Calculated properties

Q: What does DFT (r2SCAN) give for an O atom (bonded to 3 Ga; 3.36 Å from the defect) at interstitial H (charge +1; as a hydroxyl; nearest metals Ga at 2.3 Å, Ga at 2.6 Å, Ga at 2.8 Å, Ga at 2.8 Å and Ga at 2.8 Å) in amorphous In-Ga-O with In:Ga = 1:5 (remark: not checked against measurements; a learned potential made the glass; without the cell's charged background, about 0.2 eV higher per unit of positive charge; with the core hole its sign may differ)?
A: The initial-state O 1s binding-energy shift (relative to its element's mean in the defect-free film) is 0.19 eV and the initial-state O 1s binding-energy shift (relative to the same atom without the defect) is -0.03 eV.

Q: What does DD-RSH-CAM give for interstitial Co in GaAlSb2 in P-4m2 (an ordered alloy) (remark: a lower state may be missing; a charge may not be stable; a further charge may be stable; this method missed its lab check)?
A: The highest stable charge is 2 e.

Task: estimate the result of a mean-field microkinetic model on rev-vdW-DF2 (worse than guessing on published processes) for thermal ALD of Ni on Ni(111) from Ni(tmeda)Cl2, then O2, then H2 (doses: 10 Pa for 2 s then 100 Pa for 10 s then 100 Pa for 10 s, with 5 s purges, tmeda: tetramethylethylenediamine) (remark: this model missed its lab check; may miss an oxide, with no Hubbard U; the model has no sink for the precursor's carbon, so any that stays limits growth; no growth of Ni; that may be false, as this functional puts deposition too far uphill).
Answer: net Ni growth per cycle (100 °C) 0.00 atoms/nm²

Task: estimate the RPBE on rescaled rev-vdW-DF2 geometries result for substitutional W at the Ti site 0.4 Å below the Si/Ti-terminated TiSi(210) surface (in the b < c < a setting) (remark: the same calculation in rev-vdW-DF2 missed its lab check on pure metals; not fully relaxed).
Answer: substitution energy (W taken from solid W, Ti returned to solid Ti) 1.12 eV and segregation energy (from the like site 5.1 Å deep, negative if this site is favored) -0.20 eV